Compound & Space group & Case & Method & Result \\
\hline
tetragonal SrMgSi & P4/nmm & - & r²SCAN & atomic volume 25.8 A^3/atom \\
hexagonal GaAsO$_{3}$ & P6$_{3}$22 & - & r²SCAN & interlayer sliding barrier 0.91 meV/Å^2; interlayer sliding barrier (at the harder gap if there are two) 0.91 meV/Å^2 \\
orthorhombic ScTi$_{3}$Ru$_{6}$Si$_{2}$ (011) surface & Immm & - & r²SCAN & surface energy γ 2.72 J m⁻² \\
Be2Sn3Se3S3Cl4 & P-1 & (01-1) surface & r²SCAN & surface energy γ 0.20 J m⁻² \\